Simulation summary

Q: What does GGA-PBE give for YGa3N4 (space group Pc) (remark: doubtful)?
A: The m_h* (harmonic average over directions) is 0.544 m_0.

Task: estimate the vdW-DF-cx result for Al2Te3 (space group Cc) (remark: doubtful).
Answer: m_h* (harmonic average over directions) 0.711 m_0

Q: What does r²SCAN give for ordered BaZr0.5Ti0.5O3 (space group P4/mmm) (-1.5% biaxial strain in the (110) plane) (remark: doubtful)?
A: The m_h* (harmonic average over directions) is 1.367 m_0.

Task: estimate the GGA-PBEsol result for ordered W0.5Mo0.5O3 (space group P4cc) (+0.5% biaxial strain in the (001) plane) (remark: doubtful).
Answer: m_h* (harmonic average over directions) 1.807 m_0

Q: What does vdW-DF-cx give for ZrGeO4 (space group Cmmm)?
A: The m_h* (harmonic average over directions) is 1.687 m_0.

Q: What does GGA-PBEsol give for 4H-SiC (space group P63mc) (+2.4% uniaxial strain along [1-100], other dimensions held)?
A: The m_h* (harmonic average over directions) is 0.580 m_0, the E_strain is 8.313 meV per atom and the tension-positive uniaxial stress is 11.34 GPa.
Experimentally, unstrained SiC (4H, P63mc) has a hole mass of 1 m_e (density-of-states).

Q: What does SCAN give for TiSiO4 (space group Pmn21)?
A: The m_h* (harmonic average over directions) is 1.675 m_0.

Task: estimate the GGA-PBEsol result for ZnSnO3 (space group R32) (at 2.5 GPa).
Answer: m_h* (harmonic average over directions) 1.641 m_0

Q: What does rev-vdW-DF2 give for K2CdF2Br2 (space group P4/mmm)?
A: The m_h* (harmonic average over directions) is 0.947 m_0.

Task: estimate the r²SCAN result for La2LuAl3O9 (space group Cmmm).
Answer: m_h* (harmonic average over directions) 0.880 m_0

Task: estimate the rev-vdW-DF2 result for ordered GeS0.25Se0.75 (space group Pm) (-1% uniaxial strain along [001]) (remark: doubtful).
Answer: m_h* (harmonic average over directions) 0.439 m_0

Q: What does r²SCAN give for Ba2BiSbO6 (space group Fm-3m)?
A: The m_h* (harmonic average over directions) is 0.645 m_0.